| Crystal | System | Theory | Remark | Recoil energy at the ejection threshold [eV] | Recoil-threshold to frozen-atom-removal energy ratio |
|---|---|---|---|---|---|
| α-cristobalite SiO2(101) with 4.9 F per nm², then modified (O replaced by 2 F: 3.7 per nm²) | recoil ejection of OSiF3 from the surface, kick along the outward normal to the group OSiF3 as a whole, which has 1 O-Si bond to the surface and whose O lies 2.54 Å below the highest atom, 1.63 nm² cell at 0 K | r2SCAN molecular dynamics | not checked against measurements; the threshold for a recoil of one of its atoms alone could be quite different | 12.9 | 2.00 |